Simulation summary

r2SCAN gives Cs2AlH5 (space group I4mm) a formation energy from the elements of -0.3 eV/atom. r²SCAN+rVV10 predicts that SnC2SbH7 (space group R3m) has a formation energy from the elements of -0.1 eV/atom. PBE gives Ca2BeWN4 (space group I-4) a formation energy from the elements of -0.9 eV/atom. PBEsol gives RbNa2AlH6 (space group R3) a formation energy from the elements of -0.2 eV/atom. PBEsol gives Ti2CF2 MXene a formation energy from the elements of -2.3 eV/atom. r²SCAN+rVV10 gives Cs3Sn2Br9 (space group Pnma) a formation energy from the elements of -1.4 eV/atom. r2SCAN predicts that BaSn4Te5 (space group I4/mmm) has a formation energy from the elements of -0.6 eV/atom. Experimentally, Ag2Se (P212121) has a formation enthalpy of -37.67 kJ/mol, or -0.1301 eV/atom. r2SCAN predicts that silver(I) selenide (space group Pbcm) has a formation energy from the elements of -0.1 eV/atom.